compound  theory  remark  bond strength as the dissociation enthalpy at T = 298 K [kJ mol⁻¹]
gas-phase reaction TePhCl → TeCl + Ph  ωB97M(2)//PBE0-D3(BJ)  not checked against measurements; spin-orbit coupling is treated only roughly  273.0
the gas-phase reaction PMe2(OiPr) → PMe2 + OiPr  ωB97M(2)//PBE0-D3(BJ)  not checked against measurements  367.1